| Formula | Symmetry | System | Method | Remark | Binding energy of interstitial P to the vacancy (positive if they attract, without zero-point energy) [eV] | Binding energy of interstitial P to the vacancy (positive if they attract, with zero-point energy from r2SCAN) [eV] |
|---|---|---|---|---|---|---|
| MoN | Pnma | P bound to the Mo vacancy, P coordinated by 3 N | PBEsol on rescaled r²SCAN geometries | not checked against measurements; the small cell strains the interstitial, raising its energy | 2.42 | 2.44 |
| HfN | Fm-3m | P bound to the Hf vacancy, P coordinated by 1 N | r²SCAN+rVV10 on rescaled r²SCAN geometries | not checked against measurements; the small cell strains the interstitial, raising its energy | 2.59 | 2.62 |
| OsAl | Pm-3m | P bound to the Al vacancy, P coordination: 8 Os + 6 Al | PBEsol on rescaled r²SCAN geometries | not checked against measurements; the lone vacancy reconstructs, with one Os atom moved from its own site to a site of Al | 6.65 | 6.70 |
| CoSi | P2_13 | P bound to the Si vacancy, P coordination: 7 Co + 6 Si | PBEsol on rescaled r²SCAN geometries | not checked against measurements | 8.24 | 8.25 |